{"compound": "hexagonal HfNb₂Mo₃N₆", "space_group": "P6̄m2", "system": "P6̄m2 ordered phase, 33% dissimilar pairs", "method": "PBEsol", "calculated density [g cm⁻³]": 9.923, "average nearest-neighbor distance [Å]": 2.161}
{"compound": "hexagonal actinium triiodide (AcI₃)", "space_group": "P6₃/m", "method": "r2SCAN", "calculated density [g cm⁻³]": 5.835, "average nearest-neighbor distance [Å]": 3.431, "lattice constant a [Å]": 8.996, "lattice parameter c [Å]": 4.936, "average distance from the I site to its 3 nearest neighbors [Å]": 3.476}
{"compound": "trigonal Cd₃S₂Se", "space_group": "P3̄m1", "method": "r2SCAN", "calculated density [g cm⁻³]": 6.284, "average nearest-neighbor distance [Å]": 2.754, "lattice constant a [Å]": 3.911, "lattice parameter c [Å]": 9.581, "average distance from the Cd site to its 6 nearest neighbors [Å]": 2.766}
{"compound": "hexagonal PrFeNi₄", "space_group": "P6̄m2", "method": "PBEsol", "calculated density [g cm⁻³]": 9.033, "average nearest-neighbor distance [Å]": 2.472, "lattice constant a [Å]": 4.821, "lattice parameter c [Å]": 3.942, "average distance from the Pr site to its 18 nearest neighbors [Å]": 3.003}
{"compound": "cubic Cu₃Co", "space_group": "Fm3̄m", "method": "PBE", "remark": "not the ground state", "calculated density [g cm⁻³]": 8.778, "average nearest-neighbor distance [Å]": 2.484, "lattice constant a [Å]": 5.737, "average distance from the Co site to its 8 nearest neighbors [Å]": 2.484}
{"compound": "1T-NiTe2", "space_group": "P-3m1", "lab value": "density = 7.72 g/cm³ (directly measured), a = 3.86, c = 5.3 Å (CdI2 type (C6))", "method": "rev-vdW-DF2", "calculated density [g cm⁻³]": 7.676, "average nearest-neighbor distance [Å]": 2.592, "lattice constant a [Å]": 3.867, "lattice parameter c [Å]": 5.244, "average distance from the Ni site to its 6 nearest neighbors [Å]": 2.592}
{"compound": "cubic Nd₂V₂O₇", "space_group": "Fd3̄m", "system": "under biaxial strain of -3% in the (001) plane", "method": "PBEsol", "calculated density [g cm⁻³]": 6.701, "average nearest-neighbor distance [Å]": 1.979, "shortest Nd–X distance (X in the first shell) [Å]": 2.164, "distance from neodymium to the furthest atom in its first coordination sphere [Å]": 2.164, "strain component in the direction normal to (001) [%]": 2.616}
{"compound": "tetragonal hafnium zirconate (HfZrO₄)", "space_group": "P4̄m2", "method": "PBEsol", "calculated density [g cm⁻³]": 8.440, "average nearest-neighbor distance [Å]": 2.067, "lattice constant a [Å]": 3.569, "lattice parameter c [Å]": 5.154, "average distance from the Zr site to its 4 nearest neighbors [Å]": 2.073}
{"compound": "HfSnS4", "space_group": "Cmmm", "method": "PBE", "calculated density [g cm⁻³]": 5.035, "average nearest-neighbor distance [Å]": 2.523, "lattice constant a [Å]": 8.558, "unit cell dimension b [Å]": 8.709, "lattice parameter c [Å]": 3.765, "average distance from the S site to its 3 nearest neighbors [Å]": 2.561}
{"compound": "orthorhombic Zn₃CS", "space_group": "Pmmm", "method": "LDA", "calculated density [g cm⁻³]": 5.559, "average nearest-neighbor distance [Å]": 2.091, "lattice constant a [Å]": 3.434, "unit cell dimension b [Å]": 3.746, "lattice parameter c [Å]": 5.578, "average distance from the S site to its 4 nearest neighbors [Å]": 2.385}
{"compound": "tetragonal InAgTi₂O₆", "space_group": "I4̄2m", "method": "r2SCAN", "calculated density [g cm⁻³]": 6.202, "average nearest-neighbor distance [Å]": 2.037, "lattice constant a [Å]": 5.364, "lattice parameter c [Å]": 7.712, "average distance from the In site to its 4 nearest neighbors [Å]": 2.178}
{"compound": "diamond-cubic germanium", "space_group": "Fd3̄m", "lab value": "density = 5.327 g/cm³ (diamond, 298 K), a = 5.658 Å (diamond, single crystal, 298 K, undoped)", "method": "r2SCAN", "calculated density [g cm⁻³]": 5.275, "average nearest-neighbor distance [Å]": 2.458, "lattice constant a [Å]": 5.677, "average distance from the Ge site to its 4 nearest neighbors [Å]": 2.458}